## low-density a-InGaZnO4 model with ρ = 4.75 g·cm⁻³, O atom (bonded to 2 In, 1 Ga and 1 Zn; 3.62 Å from the defect) at interstitial H (charge +1; as a hydroxyl; nearest metals In at 2.6 Å, In at 2.7 Å, Zn at 3.0 Å, Zn at 3.6 Å and Zn at 3.8 Å)
r2SCAN meta-GGA results
remark: such values missed their lab check; a learned potential made the glass
¹⁷O quadrupolar coupling constant C_Q: -4.15 MHz
asymmetry parameter of the nuclear quadrupole interaction: 0.77